First-principles data

Compound	System	Functional	Remark	Result
the gas-phase reaction Mo(OiPr)6 + NH3 → Mo(NH2)(OiPr)5 + iPrOH	-	ωB97M(2)//PBE0-D3(BJ)	not checked against measurements	298 K reaction enthalpy 59.7 kJ/mol
gas-phase reaction B(NEt2)3 + H2S → B(NEt2)2(SH) + HNEt2	-	ωB97M-V//PBE0-D3(BJ)	not checked against measurements	298 K reaction enthalpy 22.9 kJ/mol; reaction Gibbs free energy at 298 K and 1 bar 9 kJ/mol; reaction Gibbs free energy at 500 K and 1 bar -3 kJ/mol; reaction Gibbs free energy at 700 K and 1 bar -15 kJ/mol
bimolecular gas-phase abstraction step CH₃ + RuOF₄ → CH₃F + RuOF₃	-	r2SCAN-D4//ωB97X-D3(BJ)	the same calculation in ωB97M-V missed its lab check on transition metals' reaction enthalpies	ΔH_r(T = 298 K) -117.5 kJ/mol
gas-phase reaction Al(CH3)ClF → AlClF + CH3	-	ωB97M-V//PBE0-D3(BJ)	not checked against measurements	ΔH_r(T = 298 K) 362.5 kJ/mol
gas-phase reaction Ni(CO)4 → Ni(CO)3 + CO	-	RPBE//PBE0-D3(BJ)	the same calculation in ωB97M-V missed its lab check	ΔH_r(T = 298 K) 96.3 kJ/mol
gas-phase reaction SnH3(NiPr2) → SnH4 + iPrN=CMe2	-	PBE0-D3(BJ)	not checked against measurements	298 K reaction enthalpy 54.2 kJ/mol; ΔS of reaction at T = 298 K and p = 1 bar 162 J/(mol K)
gas-phase oxidative addition WCp2 + SiH2Cl2 → WH(SiHCl2)Cp2	-	ωB97M-V//ωB97X-D3(BJ)	this method missed its lab check on transition metals' reaction enthalpies; strong spin-orbit coupling is left out	ΔH_r(T = 298 K) -227.3 kJ/mol; ΔG of reaction at 100 °C and 1 bar -154.2 kJ/mol; ΔG of reaction at 200 °C and 1 bar -134.3 kJ/mol; ΔG of reaction at 300 °C and 1 bar -114.6 kJ/mol; ΔG of reaction at 400 °C and 1 bar -94.9 kJ/mol
gas-phase reaction Rh(EtCp)(cod) → Rh(CH3)(cod) + cyclo[C(CH2)CHCHCHCH]	cod: 1,5-cyclooctadiene	rev-vdW-DF2//PBE0-D3(BJ)	not checked against measurements	ΔH_r(T = 298 K) 292.9 kJ/mol
gas-phase metathesis of TaBr₅ with SiH₃N(CH₃)₂ to form Ta(N(CH₃)₂)Br₄ and SiH₃Br	-	PW6B95-D3(BJ)//ωB97X-D3(BJ)	not checked against measurements	ΔH_r(T = 298 K) -35.3 kJ/mol
gas-phase reaction ZrI4 → ZrI3 + I	-	r2SCAN+rVV10//PBE0-D3(BJ)	not checked against measurements	ΔH_r(T = 298 K) 331.7 kJ/mol
the gas-phase reaction Al(C2H5)F2 → AlF2 + C2H5	-	PBE0-D3(BJ)	not checked against measurements	ΔH_r(T = 298 K) 315.3 kJ/mol; molar reaction entropy at 298 K, 1 bar 175 J/(mol K)
gas-phase reaction PH2(NiPr2) → PH2(NHiPr) + propene	-	r2SCAN-D4//PBE0-D3(BJ)	not checked against measurements	298 K reaction enthalpy 62.8 kJ/mol